Calculated properties

Calculations on TaPtGa (space group F-43m) with PET-OMAD-S (machine-learned potential) yield a volume of 18.0 Å³ per atom.
Calculations on MgTiCuZn (space group F-43m, no. 216) (at p = 10 GPa) with r²SCAN yield a volume of 13.9 Å³ per atom.
With r²SCAN, we obtain for Ru5Ni (space group P-6m2, no. 187) (uniaxially strained by +1.2% along [1-100]) a volume of 13.2 Å³ per atom.
With SevenNet-l3i5 (machine-learned potential), we obtain for MnFeInGa (space group Pmmm, no. 47) (remark: doubtful: it relaxed to a cell whose proportions differ from the given one's by over 8%) a volume of 15.2 Å³ per atom.